DFT results

With DFT-HSE06, we obtain for a calcium–nitrogen defect pair (Ca_Y–N_O) in cubic Y2O3 (charge +2, spin 1, on the Y site with 6 O at a mean 2.28 Å, about C1 symmetry, nucleus: Ca with 5 O at 2.22 to 2.39 Å and 1 N at 2.45 Å, part of the defect, 2.45 Å from the atom with the most spin) (remark: the isotropic part lacks core polarization) a principal ⁴³Ca hyperfine coupling smallest in magnitude of 0.51 MHz, a ⁴³Ca principal hyperfine constant A2 (middle in magnitude) of 2.75 MHz and a largest principal ⁴³Ca hyperfine interaction constant by absolute value of 2.98 MHz.

With DFT-HSE06, we obtain for a calcium–nitrogen defect pair (Ca_Ga–N_O) in beta-Ga2O3 (charge +3, spin 1/2, on the O site with 3 Ga at a mean 1.91 Å and the Ga site with 6 O at a mean 2.00 Å, about C1 symmetry, nucleus: Ca with 5 O at 2.13 to 2.33 Å, part of the defect, 3.39 Å from the atom with the most spin) (remark: the isotropic part lacks core polarization) a principal ⁴³Ca hyperfine coupling smallest in magnitude of -0.02 MHz, a ⁴³Ca principal hyperfine constant A2 (middle in magnitude) of -0.03 MHz and a largest principal ⁴³Ca hyperfine interaction constant by absolute value of -0.69 MHz.

Calculations on a calcium–tin defect pair (Ca_Hf–Sn_Hf) in baddeleyite-type HfO2 (charge -1, spin 1/2, about C1 symmetry, nucleus: Ca with 7 O at 2.19 to 2.44 Å, part of the defect, 2.44 Å from the atom with the most spin) with DFT-HSE06 (remark: this charge is never the stable one; the isotropic part lacks core polarization) yield a principal ⁴³Ca hyperfine coupling smallest in magnitude of -4.59 MHz, a ⁴³Ca principal hyperfine constant A2 (middle in magnitude) of -4.59 MHz and a largest principal ⁴³Ca hyperfine interaction constant by absolute value of -9.09 MHz.